Task: estimate the HSE result for SiS2 (Pna21).
Answer: computed smallest direct gap 4.343 eV

Q: What does r2SCAN+rVV10 give for a neutral Co-on-Nb antisite in Sr2CoNbO6 (Fm-3m) (40-atom cell)?
A: The net spin magnetization integrated over the cell is 10 μB and the highest spin moment of any atom is 3.196 μB.

Task: estimate the r²SCAN result for Ag incorporated on the Ir sublattice (Ag_Ir) in Ca4IrO6 (No. 167) (substitution level 1/4).
Answer: ΔE_sub 3.0 eV

Q: What does r²SCAN give for Hg incorporated on the Ga sublattice (Hg_Ga) in Cu2Ga2SeTe3 (No. 5) (substitution level 1/8)?
A: The ΔE_sub is 1.0 eV.

Q: What does SevenNet-0 (machine-learned potential) give for a sheet of Zr2TiSe3Te3 (Cm) (1 layer) (remark: doubtful: it includes the strain energy of another functional's geometry)?
A: The E_f is -1.1 eV per atom.

Q: What does r²SCAN give for Sr2LaIr6Si6 (No. 69)?
A: The mass per unit volume is 10.21 g/cc, the average nearest-neighbor distance is 2.569 Å, the lattice parameter a is 5.845 Å, the unit-cell edge length b is 10.38 Å, the c is 17.54 Å and the mean bond length at the Sr site for 16-fold coordination is 3.273 Å.

Task: estimate the HSE result for the CrB-type YGe(110) surface (film thickness 3.9 Å) (remark: doubtful: it includes the strain energy of another functional's geometry).
Answer: surface energy σ 1.7 J/m2

Task: estimate the GGA-PBEsol result for CaLa3Fe4O12 (No. 6).
Answer: DOS within ~0.4 eV of EF 0.484 states/eV per atom, DOS spin polarization near EF -60.87 % and highest spin moment of any atom 2.548 μB

Q: What does r²SCAN give for the (100) surface of ScNb2B4 (Immm) (7.8 Å film)?
A: The computed band gap is 0.0 eV.

Q: What does SG4 give for Ti4O5 (No. 87)?
A: The DOS within ~0.4 eV of EF is 0.498 states/eV per atom.

Q: What does PBEsol+DMFT give for the (001) surface of Co2Cu2Al (I4/mmm) (21.3 Å film)?
A: The largest long-lived d-shell local moment in the paramagnetic state is 0.578 μB, the highest instantaneous on-site magnetic moment of the d electrons is 1.445 μB and the quasiparticle mass enhancement is 1.891.

Q: What does BEEF-vdW give for the (11-20) surface of Ca3La2 (R-3m) (5.6 Å film) (remark: doubtful: it includes the strain energy of another functional's geometry)?
A: The surface energy σ is 0.7 J/m2.

Q: What does GGA-PBEsol give for a neutral O interstitial in RaAlO6I (P312) (27-atom cell, from the pure elements) (remark: doubtful: the cell's symmetry or starting geometry may have kept it from a lower structure)?
A: The ΔEf is 2.9 eV.

Q: What does r²SCAN give for a neutral missing P atom (v_P) (site 6 of 6) in In8P6AsSb (No. 6) (32-atom supercell)?
A: The mean radial shift ⟨Δr⟩ of the defect's first neighbours (negative if inward) is -0.097 Å and the maximum host-atom displacement is 0.541 Å.

Task: estimate the GGA-PBEsol result for a neutral O interstitial (O_i) in K2NaInBr4 (No. 10) (32-atom cell, chemical potentials of the pure elements).
Answer: ΔEf -0.4 eV

Task: estimate the BEEF-vdW result for HfGaAl2 (No. 69).
Answer: average volume per atom 17 Å^3/atom

Task: estimate the HSE result for the Pb2CdTe3(10-10) surface (No. 164) (film thickness 11.6 Å).
Answer: computed smallest direct gap 1.283 eV

Q: What does HSE give for the KEuPdO3(100) surface (No. 12) (film thickness 18.9 Å)?
A: The highest spin moment of any atom is 6.020 μB.

Task: estimate the r²SCAN result for Ir incorporated on the Hf sublattice (Ir_Hf) in hafnium(IV) silicate (HfSiO4) (No. 141) (substitution level 1/8).
Answer: net spin magnetization integrated over the cell 1 μB and highest spin moment of any atom 0.542 μB

Task: estimate the HSE03 result for Cl incorporated on the O sublattice (Cl_O) in La3SnO (No. 166) (substitution level 1/7).
Answer: DOS within ~0.4 eV of EF 0.809 states/eV per atom

Task: estimate the r²SCAN result for HfTi3Pt18In2 (No. 107).
Answer: E_f -0.8 eV per atom

Task: estimate the HSE result for Ti incorporated on the Sc sublattice (Ti_Sc) in a sheet of ScSe2 (substitution level 1/12).
Answer: ionization energy 6.0 eV

Task: estimate the HSE result for the Rh2Au3Zn4(10-10) surface (No. 164) (film thickness 3.7 Å).
Answer: workfunction 4.5 eV

Task: estimate the GGA-PBEsol result for Ti5Nb (Amm2).
Answer: average volume per atom 17 Å^3/atom

Task: estimate the r²SCAN result for Li incorporated on the Ag sublattice (Li_Ag) in LaRhAgGa2 (No. 67) (substitution level 1/6).
Answer: ΔE_sub 0.1 eV

Task: estimate the GGA-PBEsol result for the (100) surface of PtAgCu2 (I4/mmm) (8.0 Å film).
Answer: computed band gap 0.0 eV

Task: estimate the WC result for the Ti2Ag5(110) surface (No. 139) (film thickness 4.1 Å) (remark: doubtful: it includes the strain energy of another functional's geometry).
Answer: surface energy σ 1.6 J/m2

Task: estimate the HSE result for the Ag4Al7(001) surface (No. 12) (film thickness 13.1 Å).
Answer: workfunction 4.3 eV

Q: What does vdW-DF-cx give for the (100) surface of Mg2Ga2Al3 (C2/m) (14.2 Å film)?
A: The workfunction is 3.8 eV.

Q: What does r²SCAN give for AgCuSb (No. 139)?
A: The lattice parameter a is 4.226 Å, the c is 12.66 Å, the mass per unit volume is 8.610 g/cc, the average nearest-neighbor distance is 2.725 Å and the closest atom–atom distance is 2.713 Å.

Task: estimate the LAK result for a (101)-oriented surface of rubidium calcium trichloride (RbCaCl3) (No. 127) (film thickness 8.7 Å).
Answer: CBM depth below vacuum 2.3 eV

Q: What does SCAN+rVV10 give for W incorporated on the Nb sublattice (W_Nb) (next to 2 Hf, 10 Nb and 2 Ti) in HfTiNb6 (No. 65) (substitution level 1/24) (remark: doubtful: it includes the strain energy of another functional's geometry)?
A: The ΔE_sub is 0.0 eV.